First-principles data

Cd2HgS2Se (Cmc21, orthorhombic)
functional: SevenNet-l3i5 (machine-learned potential)
Hill shear modulus: 14.24 GPa
Hill Young's modulus E_H: 39.00 GPa
Poisson's ratio (Hill): 0.369
speed of sound (longitudinal, polycrystalline): 3.475 km s⁻¹
transverse elastic wave velocity in the polycrystal: 1.584 km s⁻¹
Debye temperature from elastic wave velocities: 175.7 K

TiSiO4 (titanium orthosilicate) (P-421m, tetragonal)
functional: SevenNet-0 (machine-learned potential)
B_0: 244 GPa

ordered SrAuP0.5As0.5 (P-6m2, hexagonal), neutral lithium interstitial defect (Li_i), 24-atom cell, chemical potentials of the pure elements
functional: MACE-MPA-0 (machine-learned potential)
ΔE_f: 1.0 eV

BaPd2PSb (I4/mmm), neutral Ba vacancy, 30-atom cell
functional: r2SCAN meta-GGA
average outward displacement of the defect's nearest neighbors: -0.003 Å
maximum displacement of a host atom from its unrelaxed position: 0.191 Å

CaCu4In (F-43m, cubic), neutral nitrogen interstitial defect (N_i), 24 atoms/cell
functional: r2SCAN meta-GGA
maximum displacement of a host atom from its unrelaxed position: 0.478 Å

ScSbO4 (I41md, tetragonal), neutral antimony vacancy (V_Sb), 24 atoms/cell
functional: MS-B86bl
net magnetic moment of the simulation cell (spin only): 5 μB
largest atomic spin magnetic moment: 0.750 μB

Eu2MgZnAl6 (C222)
functional: r2SCAN meta-GGA
magnetic moment per atom: 1.4 μB per atom

AuAgBiSe3 (P21/m), (010) surface, 6.1 Å film
functional: r2SCAN meta-GGA
calculated E_gap: 0.0 eV

Ti2Pt3Zn2 (R-3m, rhombohedral)
functional: DFT-LDA
remark: doubtful: it includes the strain energy of another functional's geometry
E_form: -0.7 eV/atom

Li2IrSi3 (P63/mmc)
functional: BLYP
remark: doubtful: it includes the strain energy of another functional's geometry
E_form: -0.4 eV/atom

TaTi2SiC4 (P3m1, trigonal)
functional: MACE-MPA-0 (machine-learned potential)
E_form: -0.1 eV/atom

SrGa2O4 (Ama2), N substituting for O (site 1 of 3), 1 in 24
functional: HSE06 hybrid DFT
remark: doubtful
calculated largest gap near E_F: 2.611 eV
experiment: undoped SrGa2O4 (phase not stated): optical gap 4.7 eV (optical absorption)

DyCuAl (10-10) surface (P-62m, hexagonal), slab thickness = 6.0 Å
functional: PET-OMat-S (machine-learned potential)
specific surface energy: 1.3 J/m²

La2CoRhO6 (11-20) surface (R-3, rhombohedral), slab thickness = 8.4 Å
functional: r2SCAN meta-GGA
magnetic moment per atom: 0.4 μB per atom

Fe2CoB2 (P4/mbm)
functional: r2SCAN meta-GGA
remark: doubtful
E_form: -0.2 eV/atom

MgYZn4 (P6/mmm, hexagonal), tin atom occupying a magnesium lattice site (Sn_Mg), sublattice concentration 1/6
functional: r2SCAN-L
density of states within about 0.4 eV of the Fermi energy: 0.437 states/eV per atom